Computed values

Calculations on Ta₂S₅ (tantalum sulfide) (Pmmn) with GGA-PBEsol yield a bulk modulus B of 21 GPa.